{"formula": "Ta2NbWC2", "sg": "P3m1, no. 156", "case": "neutral Nb antisite on the W site, 24-atom host supercell", "xc": "rMS-RPBEl", "density of states N(E) averaged over approximately EF ± 0.4 eV [states/eV per atom]": 0.331}
{"formula": "Mg12PdIn3", "sg": "P4/mmm, no. 123", "xc": "SCAN+rVV10", "density of states N(E) averaged over approximately EF ± 0.4 eV [states/eV per atom]": 0.365}
{"formula": "Zr4MoIr3", "sg": "I4/mmm", "case": "Fe substituting for Ir (site 2 of 2), 1 in 12", "xc": "PBEsol", "density of states N(E) averaged over approximately EF ± 0.4 eV [states/eV per atom]": 0.480, "spin polarisation near the Fermi level [%]": 4.70, "total magnetic moment per cell [Bohr magnetons]": 0.572, "highest spin magnetic moment among all atomic sites [Bohr magnetons]": 1.044}
{"formula": "Sc4PSe2S", "sg": "P2/m, no. 10", "case": "neutral Sc vacancy (next to 2 P, 1 S and 3 Se), 32-atom host supercell", "xc": "r²SCAN", "density of states N(E) averaged over approximately EF ± 0.4 eV [states/eV per atom]": 0.409}
{"formula": "SrPdAs", "sg": "P63/mmc, no. 194", "case": "Cd-on-Pd substitution, 1 in every 8 substituted", "xc": "MGGAC", "density of states N(E) averaged over approximately EF ± 0.4 eV [states/eV per atom]": 0.302}
{"formula": "La2NiCdSb4", "sg": "P-4m2", "xc": "r²SCAN", "density of states N(E) averaged over approximately EF ± 0.4 eV [states/eV per atom]": 0.449}
{"formula": "AgCu2TiS4", "sg": "I-42m, no. 121", "case": "Sb-on-S substitution, 1 in every 16 substituted", "xc": "optPBE-vdW", "density of states N(E) averaged over approximately EF ± 0.4 eV [states/eV per atom]": 0.572}
{"formula": "Nb2Fe", "sg": "I4/mcm, no. 140", "xc": "WC", "density of states N(E) averaged over approximately EF ± 0.4 eV [states/eV per atom]": 1.179}
{"formula": "FeAl6Si2", "sg": "P-62m, no. 189", "xc": "PBEsol", "density of states N(E) averaged over approximately EF ± 0.4 eV [states/eV per atom]": 0.367}
{"formula": "TiPd4", "sg": "I4/m, no. 87", "case": "neutral Ti antisite on the Pd site, 30-atom host supercell", "xc": "BEEF-vdW", "density of states N(E) averaged over approximately EF ± 0.4 eV [states/eV per atom]": 0.829}
{"formula": "V6W5Mo", "sg": "Immm, no. 71", "xc": "r²SCAN", "density of states N(E) averaged over approximately EF ± 0.4 eV [states/eV per atom]": 0.867}
{"formula": "Ca3Pd8Au", "sg": "Cm, no. 8", "xc": "PBEsol", "density of states N(E) averaged over approximately EF ± 0.4 eV [states/eV per atom]": 0.560}